Calculated properties

1. Ga₄PtRhSc₂ (space group Amm2, #38): r2SCAN meta-GGA hyperbolic bandwidth 0.00 eV, average interband ε₂ between 800 and 2500 nm 26
2. Ba₄BrI₂Ir (space group P2/m, #10): r2SCAN+rVV10 hyperbolic bandwidth 0.53 eV, average interband ε₂ between 800 and 2500 nm 3.5
3. ordered CaMg₀.₅Zn₁.₅ (space group R3̄m, #166): r2SCAN meta-GGA hyperbolic bandwidth 0.00 eV, average interband ε₂ between 800 and 2500 nm 34
4. Ta3NbCo2 (space group Fmm2): r2SCAN meta-GGA hyperbolic bandwidth 0.00 eV, average interband ε₂ between 800 and 2500 nm 56
5. CoPd₃ (space group I4/mmm, #139): r2SCAN meta-GGA hyperbolic bandwidth 0.00 eV, average interband ε₂ between 800 and 2500 nm 48
6. Ga₅LaZn₂ (space group Immm, #71): r2SCAN meta-GGA hyperbolic bandwidth 0.00 eV, average interband ε₂ between 800 and 2500 nm 69
7. strontium digallide (SrGa₂) (space group P6/mmm, #191): r2SCAN meta-GGA hyperbolic bandwidth 0.00 eV, average interband ε₂ between 800 and 2500 nm 15
8. Rh2PtZn3 (space group P4/mmm): r2SCAN meta-GGA hyperbolic bandwidth 0.00 eV, average interband ε₂ between 800 and 2500 nm 24